Task: estimate the hybrid DFT (HSE06) result for BaMgAsCl (space group P4/nmm).
Answer: elastic constant C13 23.28 GPa, elastic constant C33 52.23 GPa, elastic constant C44 16.47 GPa, Poisson's ratio (Hill average) 0.267, longitudinal speed of sound in a polycrystal 3.935 km/s and transverse speed of sound in a polycrystal 2.218 km/s

Q: What does DFT (r2SCAN) give for B2 AuZn (remark: without LO-TO splitting)?
A: The top optical phonon is 136 cm⁻¹.

Task: estimate the PBEsol+SOC result for TaTiN (space group P31m, #157).
Answer: density of states within about 0.2 eV of the Fermi level 0.427 states/eV per atom

Task: estimate the PET-OMat-S (machine-learned potential) result for Mg2CoZn2Hg (space group C2/m, #12).
Answer: shear modulus (Hill average) 37.56 GPa, Young's modulus (Hill average) 96.76 GPa, Poisson's ratio (Hill average) 0.288, longitudinal speed of sound in a polycrystal 4.188 km/s, transverse speed of sound in a polycrystal 2.285 km/s and elastic Debye temperature 295.8 K

Task: estimate the SCAN result for VFeCoGa (space group F-43m, #216) (-0.8% isotropic strain within the (001) plane).
Answer: computed band gap 0.0 eV

Q: What does optB86b-vdW give for Zr2PbGeS6Se2 (space group Cm, #8)?
A: The volume is 24 Å³ per atom.

Task: estimate the GFN1-xTB (tight binding) result for TiPt3S6Se2 (space group P3m1, #156) (remark: doubtful: it relaxed to a cell whose proportions differ from the given one's by over 8%).
Answer: volume 17 Å³ per atom

Task: estimate the HISS+SOC result for Ba2SrIn2 (space group P-3m1, #164).
Answer: computed band gap 0.0 eV

Q: What does DFT (r2SCAN) give for RuCoNiAl3 (space group P4mm, #99) (+2% isotropic strain within the (001) plane)?
A: The resistivity at 300 K is 9 μΩ cm.

Q: What does DFT (PBEsol) give for Al4CO4 (space group Cmc21) (+1% uniaxial strain along [010]) (remark: without LO-TO splitting)?
A: The top optical phonon is 888 cm⁻¹.

Task: estimate the DFT (PBEsol) result for Zn2Ga2Sn2BiSb5 (space group C2, #5).
Answer: transverse speed of sound in a polycrystal 1.929 km/s and elastic Debye temperature 204.5 K

Task: estimate the DFT (r2SCAN) result for Cs3NaAu4 (space group Pm-3m).
Answer: energy of formation -0.2 eV per atom

Q: What does DFT (r2SCAN) give for CoTaO3 (space group R-3, #148) (remark: doubtful)?
A: The hole mass (harmonic mean over directions) is 5.439 m_e.

Task: estimate the r2SCAN+D3(BJ) result for KNaLiVTe4 (space group I-4, #82) (remark: doubtful).
Answer: static permittivity 13

Q: What does LAK give for K2VMnF6 (space group Fm-3m, #225)?
A: The largest spin moment on one atom is 4.593 μB.

Task: estimate the r2SCAN+rVV10 result for BaBi2Se4 (space group R-3m, #166).
Answer: energy of formation -0.9 eV per atom

Task: estimate the hybrid DFT (HSE06) result for BaLaPd2As2 (space group P-3m1, #164).
Answer: density of states within about 0.2 eV of the Fermi level 0.215 states/eV per atom

Task: estimate the DFT (PBEsol) result for LiGaSe2 (space group I-42d).
Answer: hole mass (harmonic mean over directions) 0.430 m_e, shear modulus (Hill average) 17.07 GPa, Young's modulus (Hill average) 44.63 GPa, elastic constant C11 54.12 GPa, elastic constant C12 25.58 GPa and elastic constant C13 34.09 GPa

Q: What does DFT (PBEsol) give for Cu2HgTiSe2Te2 (space group Fmm2)?
A: The volume is 25 Å³ per atom.

Q: What does DFT (PBEsol) give for ordered Sc0.5In0.25Ga0.25N (space group Pm, #6)?
A: The lowest optical phonon at the zone centre (negative if imaginary) is 103.4 cm⁻¹.

Task: estimate the DFT (PBEsol) result for SnGe (space group C2/m) (at 8 GPa).
Answer: lowest optical phonon at the zone centre (negative if imaginary) 24.56 cm⁻¹

Q: What does hybrid DFT (HSE06) give for Hf3Mn2Pd (space group P4/mmm, #123)?
A: The density of states within about 0.2 eV of the Fermi level is 0.185 states/eV per atom.

Task: estimate the hybrid DFT (HSE06) result for PtCoO2 (space group R-3m) (+3% biaxial strain in the (10-10) plane).
Answer: lowest optical phonon at the zone centre (negative if imaginary) 163.5 cm⁻¹

Q: What does r2SCAN+SOC give for RbAgAsCl6 (space group C2)?
A: The energy of formation is -1.0 eV per atom.